Ti (space group P63/mmc, No. 194), interstitial He (He_i) diffusion, highest saddle point for diffusion in the (001) plane, He coordinated by 3 Ti | r²SCAN | ħω of He (softer of two modes perpendicular to the path, fixed host) 49 meV | higher He vibrational frequency ħω normal to the jump path in a rigid host lattice 51 meV
IrSi (space group Pnma, No. 62), interstitial He (He_i) diffusion, He replacing Si by kick-out, maximum-energy transition state for long-range migration in all three dimensions, coordination of He: 2 Si + 4 Ir, host Si shifted off lattice sites | r²SCAN | ħω of He (softer of two modes perpendicular to the path, fixed host) 59 meV | higher He vibrational frequency ħω normal to the jump path in a rigid host lattice 88 meV
Pd2Si (space group P-62m, No. 189), He in an interstitial position (He_i), ground-state configuration, 9 Pd and 2 Si around He, matrix Si forced out of lattice positions | r²SCAN | He vibrational energy ħω (lowest of three modes, frozen host lattice) 48 meV | intermediate ħω of the three localized He modes in a rigid host lattice 48 meV | highest He vibrational frequency ħω in the rigid-lattice approximation 61 meV